According to PBEsol, monoclinic Na₂Al₂OSe₃ in C2 has a hole effective mass mh* harmonically averaged over directions of 1.131 mₑ, a G_Hill of 13.82 GPa, an aggregate Young's modulus Y (VRH) of 36.54 GPa, a Poisson's ratio (Voigt–Reuss–Hill average) of 0.322 and a polycrystalline longitudinal elastic wave velocity vl of 3.955 km/s.
According to PET-MAD-S 1.6 (machine-learned potential), orthorhombic TiNb₃Pd₈ in Immm has a formation energy from the elements of -0.5 eV atom⁻¹.